DFT results

With SOGGA, we obtain for the (101) surface of BaAl2Si2 (I4/mmm) (12.0 Å film) a N(E) within ~0.2 eV of EF of 0.368 states/eV per atom. With DFT-PBEsol, we obtain for orthorhombic Cu5Sn (Cmmm) a N(E) within ~0.2 eV of EF of 0.291 states/eV per atom. Calculations on trigonal Nb2CSe2 (P-3m1) with LDA (VWN) yield a N(E) within ~0.2 eV of EF of 0.209 states/eV per atom. With DFT-PBEsol, we obtain for orthorhombic LiCeSn2 (Cmcm) a N(E) within ~0.2 eV of EF of 2.455 states/eV per atom, a spin polarization ratio near the Fermi energy of 84.22 % and a maximum site-projected spin moment of 0.884 Bohr magnetons. Calculations on a (10-11) film of Pt2PdIn4 (about 7 Å thick (on the ordered crystal's own axes), with Ga for the outermost In) with WC yield a N(E) within ~0.2 eV of EF of 0.372 states/eV per atom. With r2SCAN+rVV10, we obtain for the (100) face of tetragonal YNbSn (P4/nmm) (4.2 Å slab) (remark: doubtful) a N(E) within ~0.2 eV of EF of 1.288 states/eV per atom. Calculations on the (110) face of orthorhombic AuCu3 (Pmmm) (6.4 Å slab) with hybrid DFT (HSE06) (remark: doubtful) yield a N(E) within ~0.2 eV of EF of 0.220 states/eV per atom. Calculations on a (110)-oriented slab of ZrTiCoPd (thickness: approx. 8 Å, indexing: ordered cell, substitution: Ni for outermost Co) with optB88-vdW yield a N(E) within ~0.2 eV of EF of 0.971 states/eV per atom.